crystal  space group  theory  formation enthalpy [eV per atom]
TlAuBr2Cl2  C2/c, no. 15  r2SCAN+rVV10  -0.6
Sc8AgGa2  C2/m, no. 12  DFT-r2SCAN  -0.3
LaRh2B2  Fddd  DFT-r2SCAN  -0.8
Ca6Mg3Al  P21/m  DFT-r2SCAN  -0.1